Simulation summary

Task: estimate the DFT (PBEsol) result for trigonal NaCuBrI (No. 156) (using the AgCuBrI cell parameters) (remark: without LO-TO splitting).
Answer: ω_max(Γ) 219 cm^-1

Task: estimate the DD-PBE0 result for triclinic YBrClI (No. 2).
Answer: calculated minimum direct band gap 4.229 eV